When CaGe3Se4 (Pm) is calculated with r2SCAN+rVV10, the effective mass of electrons is 0.44 m_0.
We ran r2SCAN+rVV10 on KAgBr6 (P-1) and found that its effective mass of electrons is 0.36 m_0.
When TaVF6 (R-3m) is calculated with r2SCAN+U, the effective mass of electrons is 3.30 m_0.
When Rb2HgZrCl6 (R-3) is calculated with r2SCAN+rVV10, the effective mass of electrons is 3.10 m_0.
We ran r2SCAN+rVV10 on LiUSn2S5 (Cmc21) and found that its effective mass of electrons is 13.00 m_0.
We ran DFT (r2SCAN) on Ca6RuN5 (Cmcm) and found that its effective mass of electrons is 3.00 m_0.
We ran r2SCAN+U on Ba2InMoO6 (I4/mmm) and found that its effective mass of electrons is 2.70 m_0.
When Ba2GdInSe5 (Cmc21) is calculated with r2SCAN+rVV10, the effective mass of electrons is 0.27 m_0.
When AcAuSbH (P3m1) is calculated with DFT (r2SCAN), the effective mass of electrons is 0.31 m_0.
When C8H8ClN3S (P-1) is calculated with r2SCAN+rVV10, the effective mass of electrons is 2.70 m_0.
When Zn2SnSe4 (I-4) is calculated with r2SCAN+rVV10, the effective mass of electrons is 0.17 m_0.
When Na3P (P63cm) is calculated with DFT (r2SCAN), the effective mass of electrons is 0.15 m_0.
We ran r2SCAN+rVV10 on Rb3Bi2UTe6 (C2/m) and found that its effective mass of electrons is 0.60 m_0.
When C20H28N2O10 (P-1) is calculated with r2SCAN+rVV10, the effective mass of electrons is 7.90 m_0.
We ran DFT (r2SCAN) on β-CaAlF5 and found that its effective mass of electrons is 0.58 m_0.
When ordered LiBr0.5Cl0.5 (P3m1) is calculated with DFT (r2SCAN), the effective mass of electrons is 0.48 m_0.
When Sr5As2OSe (Cmc21) is calculated with r2SCAN+rVV10, the effective mass of electrons is 0.30 m_0.
When BiCrGeO6 (P42nm) is calculated with r2SCAN+U, the effective mass of electrons is 0.34 m_0.
When Sc2S3 (P-1) is calculated with DFT (r2SCAN), the effective mass of electrons is 1.10 m_0.
When Bi3CuS5 (C2/m) is calculated with DFT (r2SCAN), the effective mass of electrons is 0.36 m_0.
When SrGdCuTeS2 (Cmcm) is calculated with r2SCAN+rVV10, the effective mass of electrons is 0.81 m_0.
When Sr2ScInSe5 (Cmc21) is calculated with r2SCAN+rVV10, the effective mass of electrons is 0.53 m_0.
We ran DFT (r2SCAN) on MgS (P42/mnm) and found that its effective mass of electrons is 0.30 m_0.
When VP2O7 (C2/c) is calculated with r2SCAN+U, the effective mass of electrons is 7.70 m_0.